[r²SCAN] S-doped Σ19 (116)[1-10] symmetric tilt grain boundary in bcc Mo, most stable interstitial site, one solute atom per 0.61 nm² (remark: this method missed its lab check): segregation energy relative to a substitutional site in bulk Mo (negative = favorable segregation) = -3.31 eV
[r²SCAN] Sn at the coincidence-site interface joining Mo(110) to TiN(001), substituting for Mo 3.2 Å from the interface plane, one solute atom per 0.84 nm², matched at 12:10 surface cells, rotated by 26.2°, TiN strained by -1.9% and -4.1% (remark: not checked against measurements; an idealized interface, with no sites tried inside the TiN): segregation energy relative to a substitutional site in bulk Mo (negative = favorable segregation) = -0.57 eV